DFT results

When SnF2 (C2/c) is measured, the formation enthalpy is -649 kJ/mol (monoclinic). α-SnF2 (space group C2/c) was studied in r2SCAN+rVV10, where its heat of formation equals -2.45 eV/atom.
In the lab, MnAl2O4 (Fd-3m) shows a formation enthalpy of -501.4 kcal/mol, or -3.106 eV/atom (spinel, 298 K). Within r2SCAN+U+rVV10, manganese aluminum oxide spinel (space group Fd-3m, No. 227) is found to have a heat of formation of -3.02 eV/atom.